Computed values

Crystal & Case & Method & Remark & E$_{TS}$(covered) − E$_{TS}$(clean), both relative to the gas phase [eV] \\
\hline
elementary step CCO* → C2* + O* on O-covered Mo(321) with 18.9 preadsorbed O atoms per nm² & slab cell with a surface area of 1.11 nm² & optB88-vdW//rev-vdW-DF2 & the same calculation in rev-vdW-DF2 missed its lab check on clean surfaces' barriers; the layer has a lower arrangement that the search missed; the barrier may be too high, as the path starts above the reactants' lowest state; the surface itself rearranges; counts from the reactant's rearranged layer; the top may be too high, as its layer is in a higher form than the reactant's; may include a further rebuilding of the surface & 6.48 \\
dissociation of adsorbed N$_{2}$O into NO* and N* on Ru(0001) bearing 1.3 2,4-dimethylpentadienyl per nm² & 1.59 nm² cell, dmpd: 2,4-dimethylpentadienyl & rev-vdW-DF2 & this method missed its lab check on clean surfaces' barriers; the clean surface's value is doubtful; the clean surface's cell may differ in width & -0.13 \\